crystal, case, method, work function [eV]
Bi1 In1 Mg1 Sn1, "slab model of the (110) surface, about 7 Å thick, orientation given in the ordered crystal's axes, with lead in place of the outermost indium", DFT-r2SCAN, 3.93